Calculated properties

r²SCAN gives NiPt2In4 (R-3m) a field gradient Vzz (Pt) of -19.0 ×10²¹ V/m² and a field gradient's asymmetry (Pt) of 0.00. r²SCAN predicts that TbPt2Si (Pnma) has a field gradient Vzz (Pt) of -17.6 ×10²¹ V/m², a field gradient's asymmetry (Pt) of 0.44 and a field gradient's asymmetry (Si) of 0.36. r²SCAN gives RhPtAg (#129) a field gradient Vzz (Pt) of 3.07 ×10²¹ V/m² and a field gradient's asymmetry (Pt) of 0.00. r²SCAN gives KIr(HF2)F4 (#1) a field gradient Vzz (Ir) of -15.7 ×10²¹ V/m² and a field gradient's asymmetry (Ir) of 0.40. r²SCAN gives CrCo2Ir (#63) a field gradient Vzz (Ir) of 8.86 ×10²¹ V/m², a field gradient's asymmetry (Ir) of 0.06, a quadrupole coupling size (Ir) of 175 MHz and a highest NQR line (Ir) of 87.4 MHz. r²SCAN predicts that Ce2PtIn8 (#123) has a field gradient Vzz (Pt) of -2.12 ×10²¹ V/m² and a field gradient's asymmetry (Pt) of 0.00. r2SCAN+rVV10 predicts that Ba2CuAuP2 (#187) has a field gradient Vzz (Au) of 59.8 ×10²¹ V/m², a field gradient's asymmetry (Au) of 0.00, a quadrupole coupling size (Au) of 791 MHz and a highest NQR line (Au) of 395 MHz. r²SCAN gives Cu2AuSi (Pnma) a field gradient Vzz (Au) of -15.3 ×10²¹ V/m² and a field gradient's asymmetry (Au) of 0.60. r²SCAN gives Gd3RhAu2In3 (#189) a field gradient Vzz (Au) of 29.5 ×10²¹ V/m², a field gradient's asymmetry (Au) of 0.07, a quadrupole coupling size (Au) of 390 MHz and a highest NQR line (Au) of 195 MHz. r2SCAN+rVV10 predicts that RhAuSb6 (C2/m) has a field gradient Vzz (Au) of 2.10 ×10²¹ V/m², a field gradient's asymmetry (Au) of 0.46, a quadrupole coupling size (Au) of 27.8 MHz and a highest NQR line (Au) of 14.4 MHz. r²SCAN gives Sr2CaPd8Pt (#166) a field gradient Vzz (Pt) of -25.0 ×10²¹ V/m² and a field gradient's asymmetry (Pt) of 0.00. r2SCAN+U gives K2AgCuF6 (Fm-3m) a field gradient Vzz (Cu) of -1.87 ×10²¹ V/m², a quadrupole coupling size (Cu) of 9.97 MHz, a highest NQR line (Cu) of 4.98 MHz and a field gradient Vzz (F) of 13.5 ×10²¹ V/m².